Calculated properties

According to r²SCAN, a (010)-oriented Mo₃GeSi₅ surface (space group Imm2) (4.8 Å film) has a work function of 4.82 eV. According to r²SCAN, the point defect Co_Ge in MgGeO₃ ilmenite (1 in 14) has a net magnetic moment of the simulation cell (spin only) of 5 Bohr magnetons and a maximum site-projected spin moment of 3.228 Bohr magnetons.